Calculated properties

[r2SCAN] Ni3Si (space group Pm-3m), chromium diffusion by exchange with a vacancy, substituting for Ni, as a complex with a vacant Ni site (remark: not checked against measurements; an upper bound; activation energies built on it missed their lab check): migration barrier (in all three dimensions) = 1.05 eV, top of the highest hop in which the guest moves (above the lowest guest-vacancy pair) = 0.79 eV
[HSE06] wurtzite AlN (space group P63mc), Sc on Al's site next to a vacancy of Al, charge -2, spin 1/2, about C1 symmetry, nucleus: Al with 4 N at 1.87 to 1.90 Å, 1.87 Å from the atom with the most spin, the lower in isotropic coupling's size of 2 such (remark: the isotropic part lacks core polarization): isotropic ²⁷Al hyperfine coupling a = -29.3 MHz, axial ²⁷Al hyperfine coupling b (A∥ = a + 2b) = 1.10 MHz
[r²SCAN+rVV10] 4H-SiC(0001), with one OH on each top Si atom, band of the rock of CH3 bonded to N (mixed with the antisymmetric N-C stretch of CH3 bonded to N; the lower in wavenumber of 2 such; 9 modes per cell) at the reacting site after the step O-H* + Hf(NMe2)4 → O-Hf(NMe2)3* + HNMe2, 1.0 nm² cell (remark: not checked against measurements; an idealized termination; the product may have lower forms): infrared intensity (per cell, field normal to the surface) = 18 km/mol
[r²SCAN+rVV10//rev-vdW-DF2] AlH(CH3) on Al3Ta(110) with Al termination and an I precoverage of 5.7 per nm², 1.4 nm² of surface per periodic cell (remark: the same calculation in rev-vdW-DF2 missed its lab check on clean surfaces; the layer rearranges into a higher form than its reference, and a lower one may exist; an adsorbed state may be short-lived): formation energy (against Al(s) and CH4(g)) = -0.27 eV, change in adsorption energy from the clean surface (positive if weaker) = -0.27 eV